Computed values

formula & symmetry & case & functional & result \\
\hline
(11-20) hexagonal-diamond germanium surface & P6_3/mmc & 4.1 Å film with H-terminated surfaces & RPBE & ionisation energy 5.23 eV \\
ZrTiInN & P-6m2 & - & PBE & E_form -1.05 eV/atom \\